Simulation summary

* CoPd in C2/m, (001) surface, 4.4 Å film: DFT-PBEsol work function 5.04 eV
* ThCr2Si2-type BaRu2As2, (101) surface, 11.8-Å-thick slab: DFT-PBEsol work function 4.26 eV
* WMo2 in Cmcm, (001) surface, 6.7-Å-thick slab: DFT (LDA) work function 4.69 eV
* PtCo2Si6 in Immm, (001) surface, 5.8-Å-thick slab: DFT-r2SCAN work function 4.94 eV
* NbWTe4 in Cm, two-dimensional crystal, number of layers: 1: rev-vdW-DF2 work function 5.04 eV
* NaLiAsPN4 in I-4, (100) surface, 7.4 Å film: revPBE work function 5.59 eV
* Ni3TeP3Cl3 in R3, two-dimensional crystal, 2-layer: DFT (LDA) (remark: doubtful) work function 4.27 eV
* ordered NiGa0.5Al0.5 in Fm-3m, (110) surface, 6.1-Å-thick slab: DFT-PBEsol work function 4.81 eV
* V2CO2 in I-4m2, two-dimensional crystal, 2-layer: PBE+D3(BJ) work function 5.31 eV
* fluorite-type ScH2 in Fm-3m, (110) surface, 8.4 Å film: DFT (LDA) work function 2.56 eV
* HfZrN2 in P4/mmm, (110) surface, 6.9 Å film: DFT-PBEsol work function 2.34 eV
* ZrBeSi in P63/mmc, (11-20) surface, 3.7-Å-thick slab: revTPSS work function 4.23 eV